First-principles data

Q: What does phonons at Γ and the response to a field (r2SCAN+rVV10) give for HfH2S (R3m)?
A: The relative permittivity ε_r (static, AMSET input) is 35.3 and the effective phonon energy for polar optical scattering is 87 meV.

Q: What does phonons at Γ and the response to a field (r2SCAN) give for BeCdSi2As4 (I-4)?
A: The relative permittivity ε_r (static, AMSET input) is 12.3 and the effective phonon energy for polar optical scattering is 39 meV.